Calculated properties

Formula, Space group, System, Method, Remark, Result
BeZnO2, P3m1, "neutral Zn vacancy, 36-atom cell", GGA-PBEsol, "doubtful: the moment doesn't fit the electron count, so bands are partly filled on this k-mesh", theoretical widest gap near the Fermi level 2.313 eV; theoretical gap between filled and empty levels 0.000 eV
indium aluminum oxide InAlO3, R32, "neutral Al antisite on the In site, cell size N_atoms = 40", HSE06@PBE, -, theoretical widest gap near the Fermi level 4.331 eV; theoretical gap between filled and empty levels 4.331 eV
AlAsGaSb, R3m, biaxially strained by +0.8% in the ordered crystal's own (0001) plane, rSCAN, -, theoretical widest gap near the Fermi level 0.632 eV; theoretical gap between filled and empty levels 0.632 eV
Mo2Se7TeW2, P3m1, -, r2SCAN+D3(BJ)-ATM, -, theoretical widest gap near the Fermi level 0.606 eV; theoretical gap between filled and empty levels 0.606 eV
BrCl2Na3, I4/mmm, -, GGA-PBEsol, -, theoretical widest gap near the Fermi level 4.562 eV; theoretical gap between filled and empty levels 4.562 eV
Si3Ge3N8, R3, "neutral Ge vacancy, 28-atom cell", HSE06 hybrid DFT, -, theoretical widest gap near the Fermi level 2.162 eV; theoretical gap between filled and empty levels 1.391 eV; net spin moment of the cell 4 μB; largest spin moment on one atom 0.578 μB
hafnium zirconium oxide HfZrO4, Pc, "La substitutional on Zr, substituted fraction x = 1/4", B3LYP, -, theoretical widest gap near the Fermi level 3.884 eV; theoretical gap between filled and empty levels 2.034 eV; net spin moment of the cell 1 μB; largest spin moment on one atom 0.550 μB
K2SbNbO6, Amm2, -, DFT-LDA, -, theoretical widest gap near the Fermi level 0.606 eV; theoretical gap between filled and empty levels 0.606 eV